Simulation summary

## polar o-phase (Pca21) ZrO2 (111) film with 8 layers of metal ions and vacuum on both sides, polar axis ∥ c, uncapped, with in-plane lattice relaxation, areas quoted as cut
r2SCAN+rVV10 results
remark: not checked against measurements
effective coordination number in cation layer 7, counted from the positively polarized surface: 6.6
effective coordination number in cation layer 8, counted from the positively polarized surface: 5.6

## polar o-phase (Pca21) Hf0.5Zr0.5O2 (011) film with 8 layers of metal ions and vacuum on both sides, polar axis c, Hf and Zr in alternate planes, at -3% biaxial strain, with 1 × (OH⁻ added on the positive face and H⁺ added on the negative face) per 35 Å² cell
r2SCAN+rVV10 results
remark: not checked against measurements
effective coordination number in cation layer 7, counted from the positively polarized surface: 7.3
effective coordination number in cation layer 8, counted from the positively polarized surface: 5.7